formula	case	functional	remark	result
an isolated pair of neutral Sr and Cs atoms	lowest electronic state found, relative to the separate atoms	scalar-relativistic ωB97M-V	not checked against measurements	interaction potential at an internuclear distance of 1.4 Å 72.38 eV; interaction potential at an internuclear distance of 1.5 Å 52.91 eV; interaction potential at an internuclear distance of 1.6 Å 38.63 eV; interaction potential at an internuclear distance of 1.8 Å 21.25 eV; interaction potential at an internuclear distance of 2 Å 12.03 eV; interaction potential at an internuclear distance of 2.2 Å 7.020 eV
an isolated pair of neutral Mn and Y atoms	lowest electronic state found, relative to the separate atoms	scalar-relativistic r2SCAN	not checked against measurements	interaction potential at an internuclear distance of 2 Å -0.414 eV; interaction potential at an internuclear distance of 2.2 Å -0.713 eV
isolated neutral Ti–Kr diatomic system	lowest-energy state found, with respect to the isolated atoms	scalar-relativistic Hartree-Fock	not checked against measurements	interaction potential at an internuclear distance of 1.2 Å 64.90 eV; interaction potential at an internuclear distance of 1.3 Å 45.84 eV; interaction potential at an internuclear distance of 1.4 Å 32.65 eV; interaction potential at an internuclear distance of 1.5 Å 23.48 eV; interaction potential at an internuclear distance of 1.6 Å 16.90 eV; interaction potential at an internuclear distance of 1.8 Å 8.776 eV
isolated neutral B–Co diatomic system	lowest-energy state found, with respect to the isolated atoms	scalar-relativistic PBE0	not checked against measurements	interaction potential at an internuclear distance of 0.1 Å 9642.1 eV; interaction potential at an internuclear distance of 0.125 Å 6726.7 eV; interaction potential at an internuclear distance of 0.15 Å 4907.7 eV; interaction potential at an internuclear distance of 0.2 Å 2814.6 eV; interaction potential at an internuclear distance of 0.25 Å 1727.9 eV; interaction potential at an internuclear distance of 0.3 Å 1124.1 eV
isolated neutral W–Tl diatomic system	lowest-energy state found, with respect to the isolated atoms	scalar-relativistic Hartree-Fock	not checked against measurements; lacks spin-orbit coupling, which matters here	interaction potential at an internuclear distance of 1.2 Å 145.3 eV; interaction potential at an internuclear distance of 1.3 Å 98.06 eV; interaction potential at an internuclear distance of 1.4 Å 67.13 eV; interaction potential at an internuclear distance of 1.5 Å 45.94 eV; interaction potential at an internuclear distance of 1.6 Å 31.67 eV; interaction potential at an internuclear distance of 1.8 Å 15.15 eV
isolated neutral Na–Kr diatomic system	lowest-energy state found, with respect to the isolated atoms	scalar-relativistic Hartree-Fock	not checked against measurements	interaction potential at an internuclear distance of 1.1 Å 54.88 eV; interaction potential at an internuclear distance of 1.2 Å 39.83 eV; interaction potential at an internuclear distance of 1.3 Å 29.04 eV; interaction potential at an internuclear distance of 1.4 Å 21.02 eV; interaction potential at an internuclear distance of 1.5 Å 15.08 eV; interaction potential at an internuclear distance of 1.6 Å 10.74 eV
single gas-phase pair of neutral Xe atoms	lowest-energy state found, with respect to the isolated atoms	scalar-relativistic Hartree-Fock	the same calculation in r2SCAN missed its lab check on noble gases' repulsion below 80 eV	interaction potential at an internuclear distance of 3.75 Å 0.160 eV; interaction potential at an internuclear distance of 4 Å 0.076 eV
single gas-phase pair of neutral Cd atoms	lowest-energy state found, with respect to the isolated atoms	scalar-relativistic ωB97M-V	not checked against measurements	interaction potential at an internuclear distance of 2.4 Å 1.073 eV; interaction potential at an internuclear distance of 2.6 Å 0.499 eV; interaction potential at an internuclear distance of 2.8 Å 0.214 eV; interaction potential at an internuclear distance of 3 Å 0.071 eV
an isolated pair of neutral C and Xe atoms	lowest electronic state found, relative to the separate atoms	scalar-relativistic r2SCAN	not checked against measurements	interaction potential at an internuclear distance of 1 Å 71.61 eV; interaction potential at an internuclear distance of 1.1 Å 46.64 eV; interaction potential at an internuclear distance of 1.2 Å 29.98 eV; interaction potential at an internuclear distance of 1.3 Å 19.08 eV; interaction potential at an internuclear distance of 1.4 Å 12.04 eV; interaction potential at an internuclear distance of 1.5 Å 7.520 eV
isolated neutral O–Nb diatomic system	lowest-energy state found, with respect to the isolated atoms	scalar-relativistic CCSD(T)	not checked against measurements	interaction potential at an internuclear distance of 1.3 Å -0.532 eV; interaction potential at an internuclear distance of 1.4 Å -4.405 eV
isolated neutral Fe–Hg diatomic system	lowest-energy state found, with respect to the isolated atoms	scalar-relativistic Hartree-Fock	not checked against measurements	interaction potential at an internuclear distance of 0.35 Å 7479.3 eV; interaction potential at an internuclear distance of 0.4 Å 5081.4 eV; interaction potential at an internuclear distance of 0.45 Å 3579.1 eV; interaction potential at an internuclear distance of 0.5 Å 2589.6 eV; interaction potential at an internuclear distance of 0.6 Å 1398.3 eV; interaction potential at an internuclear distance of 0.7 Å 774.2 eV
single gas-phase pair of neutral K atoms	lowest-energy state found, with respect to the isolated atoms	scalar-relativistic r2SCAN	not checked against measurements	interaction potential at an internuclear distance of 0.2 Å 7125.1 eV; interaction potential at an internuclear distance of 0.25 Å 4584.3 eV; interaction potential at an internuclear distance of 0.3 Å 3086.3 eV; interaction potential at an internuclear distance of 0.35 Å 2119.7 eV; interaction potential at an internuclear distance of 0.4 Å 1509.3 eV; interaction potential at an internuclear distance of 0.45 Å 1112.1 eV
isolated neutral Ga–Bi diatomic system	lowest-energy state found, with respect to the isolated atoms	scalar-relativistic PBE0	not checked against measurements; lacks spin-orbit coupling, which matters here	interaction potential at an internuclear distance of 1.8 Å 5.110 eV; interaction potential at an internuclear distance of 2 Å 1.263 eV; interaction potential at an internuclear distance of 2.2 Å -0.536 eV; interaction potential at an internuclear distance of 2.4 Å -1.320 eV
isolated neutral Ti–Y diatomic system	lowest-energy state found, with respect to the isolated atoms	scalar-relativistic LDA	not checked against measurements	interaction potential at an internuclear distance of 0.6 Å 845.2 eV; interaction potential at an internuclear distance of 0.7 Å 509.1 eV; interaction potential at an internuclear distance of 0.8 Å 309.6 eV; interaction potential at an internuclear distance of 0.9 Å 188.7 eV; interaction potential at an internuclear distance of 1 Å 119.0 eV; interaction potential at an internuclear distance of 1.1 Å 74.93 eV
isolated neutral Na–Re diatomic system	lowest-energy state found, with respect to the isolated atoms	scalar-relativistic r2SCAN	not checked against measurements	interaction potential at an internuclear distance of 0.6 Å 654.8 eV; interaction potential at an internuclear distance of 0.7 Å 376.6 eV; interaction potential at an internuclear distance of 0.8 Å 231.2 eV
isolated neutral Ga–Xe diatomic system	lowest-energy state found, with respect to the isolated atoms	scalar-relativistic PBE0	not checked against measurements	interaction potential at an internuclear distance of 0.7 Å 801.2 eV; interaction potential at an internuclear distance of 0.8 Å 487.9 eV; interaction potential at an internuclear distance of 0.9 Å 299.9 eV; interaction potential at an internuclear distance of 1 Å 189.5 eV; interaction potential at an internuclear distance of 1.1 Å 124.0 eV; interaction potential at an internuclear distance of 1.2 Å 83.66 eV
an isolated pair of neutral F and Au atoms	lowest electronic state found, relative to the separate atoms	scalar-relativistic r2SCAN	not checked against measurements	interaction potential at an internuclear distance of 0.25 Å 6847.4 eV; interaction potential at an internuclear distance of 0.3 Å 4399.3 eV; interaction potential at an internuclear distance of 0.35 Å 2945.4 eV; interaction potential at an internuclear distance of 0.4 Å 2052.5 eV; interaction potential at an internuclear distance of 0.45 Å 1471.8 eV; interaction potential at an internuclear distance of 0.5 Å 1072.0 eV
isolated neutral C–Fe diatomic system	lowest-energy state found, with respect to the isolated atoms	scalar-relativistic PBE0	not checked against measurements	interaction potential at an internuclear distance of 1.4 Å -2.826 eV
an isolated pair of neutral He and Bi atoms	lowest electronic state found, relative to the separate atoms	scalar-relativistic LDA	not checked against measurements; lacks spin-orbit coupling, which matters here	interaction potential at an internuclear distance of 1.2 Å 12.05 eV; interaction potential at an internuclear distance of 1.3 Å 8.021 eV; interaction potential at an internuclear distance of 1.4 Å 5.434 eV; interaction potential at an internuclear distance of 1.5 Å 3.776 eV; interaction potential at an internuclear distance of 1.6 Å 2.717 eV; interaction potential at an internuclear distance of 1.8 Å 1.633 eV
isolated neutral Si–Zr diatomic system	lowest-energy state found, with respect to the isolated atoms	scalar-relativistic Hartree-Fock	not checked against measurements	interaction potential at an internuclear distance of 1.1 Å 75.50 eV; interaction potential at an internuclear distance of 1.2 Å 49.49 eV; interaction potential at an internuclear distance of 1.3 Å 32.49 eV; interaction potential at an internuclear distance of 1.4 Å 21.58 eV; interaction potential at an internuclear distance of 1.5 Å 14.22 eV; interaction potential at an internuclear distance of 1.6 Å 9.089 eV
isolated neutral Rb–Ta diatomic system	lowest-energy state found, with respect to the isolated atoms	scalar-relativistic Hartree-Fock	not checked against measurements; lacks spin-orbit coupling, which matters here	interaction potential at an internuclear distance of 1.8 Å 11.72 eV; interaction potential at an internuclear distance of 2 Å 6.043 eV; interaction potential at an internuclear distance of 2.2 Å 3.312 eV; interaction potential at an internuclear distance of 2.4 Å 1.995 eV; interaction potential at an internuclear distance of 2.6 Å 1.310 eV; interaction potential at an internuclear distance of 2.8 Å 0.780 eV
an isolated pair of neutral Li and Ne atoms	lowest electronic state found, relative to the separate atoms	scalar-relativistic Hartree-Fock	not checked against measurements	interaction potential at an internuclear distance of 0.25 Å 483.3 eV; interaction potential at an internuclear distance of 0.3 Å 326.1 eV; interaction potential at an internuclear distance of 0.35 Å 232.8 eV; interaction potential at an internuclear distance of 0.4 Å 175.1 eV; interaction potential at an internuclear distance of 0.45 Å 138.2 eV; interaction potential at an internuclear distance of 0.5 Å 112.7 eV
isolated neutral Se–Kr diatomic system	lowest-energy state found, with respect to the isolated atoms	scalar-relativistic Hartree-Fock	not checked against measurements	interaction potential at an internuclear distance of 1.3 Å 50.42 eV; interaction potential at an internuclear distance of 1.4 Å 34.22 eV; interaction potential at an internuclear distance of 1.5 Å 23.30 eV; interaction potential at an internuclear distance of 1.6 Å 15.97 eV; interaction potential at an internuclear distance of 1.8 Å 7.856 eV; interaction potential at an internuclear distance of 2 Å 4.339 eV
isolated neutral Mg–Ca diatomic system	lowest-energy state found, with respect to the isolated atoms	scalar-relativistic PBE0	not checked against measurements	interaction potential at an internuclear distance of 1.5 Å 13.22 eV; interaction potential at an internuclear distance of 1.6 Å 10.01 eV; interaction potential at an internuclear distance of 1.8 Å 6.229 eV; interaction potential at an internuclear distance of 2 Å 4.188 eV; interaction potential at an internuclear distance of 2.2 Å 2.795 eV; interaction potential at an internuclear distance of 2.4 Å 1.802 eV
isolated neutral K–Ni diatomic system	lowest-energy state found, with respect to the isolated atoms	scalar-relativistic PBE0	not checked against measurements	interaction potential at an internuclear distance of 0.5 Å 1012.1 eV; interaction potential at an internuclear distance of 0.6 Å 538.9 eV; interaction potential at an internuclear distance of 0.7 Å 293.3 eV; interaction potential at an internuclear distance of 0.8 Å 168.8 eV; interaction potential at an internuclear distance of 0.9 Å 102.2 eV; interaction potential at an internuclear distance of 1 Å 63.70 eV
isolated neutral Fe–Bi diatomic system	lowest-energy state found, with respect to the isolated atoms	scalar-relativistic Hartree-Fock	not checked against measurements	interaction potential at an internuclear distance of 0.35 Å 7737.4 eV; interaction potential at an internuclear distance of 0.4 Å 5296.8 eV; interaction potential at an internuclear distance of 0.45 Å 3756.0 eV; interaction potential at an internuclear distance of 0.5 Å 2724.1 eV; interaction potential at an internuclear distance of 0.6 Å 1466.4 eV; interaction potential at an internuclear distance of 0.7 Å 826.8 eV
isolated neutral Al–Re diatomic system	lowest-energy state found, with respect to the isolated atoms	scalar-relativistic ωB97M-V	not checked against measurements	interaction potential at an internuclear distance of 0.25 Å 9171.8 eV; interaction potential at an internuclear distance of 0.3 Å 5831.7 eV; interaction potential at an internuclear distance of 0.35 Å 3902.7 eV; interaction potential at an internuclear distance of 0.4 Å 2717.5 eV; interaction potential at an internuclear distance of 0.45 Å 1940.3 eV; interaction potential at an internuclear distance of 0.5 Å 1403.7 eV
an isolated pair of neutral Mn and Fe atoms	lowest electronic state found, relative to the separate atoms	scalar-relativistic ωB97M-V	not checked against measurements	interaction potential at an internuclear distance of 1.1 Å 32.23 eV; interaction potential at an internuclear distance of 1.2 Å 18.81 eV; interaction potential at an internuclear distance of 1.3 Å 11.43 eV; interaction potential at an internuclear distance of 1.4 Å 7.747 eV; interaction potential at an internuclear distance of 1.5 Å 5.907 eV; interaction potential at an internuclear distance of 1.6 Å 4.477 eV
isolated neutral Mg–Al diatomic system	lowest-energy state found, with respect to the isolated atoms	scalar-relativistic r2SCAN	not checked against measurements	interaction potential at an internuclear distance of 2.4 Å -0.164 eV; interaction potential at an internuclear distance of 2.6 Å -0.477 eV
isolated neutral Kr–Bi diatomic system	lowest-energy state found, with respect to the isolated atoms	scalar-relativistic CCSD(T)	not checked against measurements; lacks spin-orbit coupling, which matters here	interaction potential at an internuclear distance of 1.8 Å 15.48 eV; interaction potential at an internuclear distance of 2 Å 8.099 eV; interaction potential at an internuclear distance of 2.2 Å 4.489 eV; interaction potential at an internuclear distance of 2.4 Å 2.754 eV; interaction potential at an internuclear distance of 2.6 Å 1.942 eV; interaction potential at an internuclear distance of 2.8 Å 1.100 eV
isolated neutral Sr–Tl diatomic system	lowest-energy state found, with respect to the isolated atoms	scalar-relativistic Hartree-Fock	not checked against measurements; lacks spin-orbit coupling, which matters here	interaction potential at an internuclear distance of 1.1 Å 182.6 eV; interaction potential at an internuclear distance of 1.2 Å 122.9 eV; interaction potential at an internuclear distance of 1.3 Å 84.38 eV; interaction potential at an internuclear distance of 1.4 Å 58.95 eV; interaction potential at an internuclear distance of 1.5 Å 41.76 eV; interaction potential at an internuclear distance of 1.6 Å 29.92 eV
isolated neutral Cr–Ni diatomic system	lowest-energy state found, with respect to the isolated atoms	scalar-relativistic MP2	not checked against measurements	interaction potential at an internuclear distance of 0.6 Å 571.4 eV; interaction potential at an internuclear distance of 0.7 Å 312.4 eV; interaction potential at an internuclear distance of 0.8 Å 180.5 eV; interaction potential at an internuclear distance of 0.9 Å 106.5 eV; interaction potential at an internuclear distance of 1 Å 61.70 eV; interaction potential at an internuclear distance of 1.1 Å 34.63 eV